Computed values

Formula & Space group & System & Method & WF [eV] \\
\hline
Mn3GeB (310) & Pm-3m & - & DFT-r2SCAN & 4.20 \\
ZrNb3Mn6Si2 (11-20) & P3m1 & - & DFT-r2SCAN & 3.95 \\
Co4Ni (121) & I4/m & - & DFT-r2SCAN & 4.98 \\
A15 Nb3Te (221) & - & - & DFT-r2SCAN & 3.69 \\
CuAsTe (011) & Pnma & - & DFT-r2SCAN & 5.01 \\
Zr2Nb3Fe7 (01-11) & P-3m1 & - & DFT-PBEsol & 3.43 \\
RbCdInBi2 (100) & P2/m & - & r2SCAN+rVV10 & 2.84 \\
YMn2B2 (105) & I4/mmm & - & DFT-r2SCAN & 3.05 \\
ErCrCoSi2 & P4/mmm & (106) surface & DFT-r2SCAN & 4.07 \\
Mn4Ir3Al (110) & P4/mmm & - & DFT-r2SCAN & 4.77 \\
V3Mn20C6 (101) & I4/mmm & - & DFT-r2SCAN & 4.06 \\
MnCoRhSi (110) & F-43m & - & DFT-r2SCAN & 4.63 \\
LiFeAs (001) & P4/nmm & - & DFT-PBEsol & 2.98 \\
hexagonal NiSb (21-30) & - & NSP calculation & DFT-r2SCAN & 4.53 \\
Pd3Se4 (111) & Fd-3m & - & DFT-r2SCAN & 4.99 \\
ZrIr2Pt (111) & P4/mmm & - & DFT-r2SCAN & 4.89 \\
V3Mn4C5 (01-11) & P-3m1 & - & DFT-r2SCAN & 4.03 \\
Zr5Pb3Si & P63/mcm & (21-30) surface & DFT-r2SCAN & 4.06 \\
LaNi2Rh5B2 (041) & Cmmm & - & DFT-PBEsol & 4.18 \\
marcasite CoS2 (101) & - & - & r2SCAN+rVV10 & 4.85 \\
ThMnSi2 & Cmcm & (170) surface & DFT-r2SCAN & 3.85 \\
YZn2 (011) & Imma & - & DFT-r2SCAN & 3.34 \\
RuSb2O6 (110) & P4_2/mnm & - & DFT-r2SCAN & 5.44 \\
Ru2B3 & P63/mmc & (10-12) surface & DFT-r2SCAN & 4.87 \\